A (111)-oriented slab of gold (≈12 Å thick, Au → Pd substitution at the outermost Au sites) was studied in PBEsol, where its distance from a replaced site to the nearest atom of the rest of the film equals 2.775 Å.